Calculations on cleavage fracture on a (0001) plane decorated with Co_Ru substitutional defects in hexagonal ruthenium metal [P6₃/mmc] (5.26 Co atoms/nm² (1 per 3 primitive surface cells), charge-neutral supercell, cleaved between atomic layers 2.13 Å apart) with RPBE on rescaled r2SCAN geometries (remark: not checked against measurements; may be of another magnetic state) yield a relaxed cleavage energy (sum over both faces) of 4.62 J m-2.